| Formula | Case | Method | Remark | Molecular adsorption energy (negative if bound) [eV] |
|---|---|---|---|---|
| amorphous SiO2 film surface with an areal OH density of 4.1/nm² | MoOCl4 adsorbed on a full inhibitor layer of trimethoxy(propyl)silane (bound by Si(nPr)(OMe)3 + H* → SiC5H13O2* + CH4O; 2.8 per nm²), less one molecule per cell,, 1.45 nm² cell | HSE06-D3(BJ)//r²SCAN+rVV10 | not checked against measurements; one patch of a glass that a learned potential made; the slab has a lower form | -1.09 |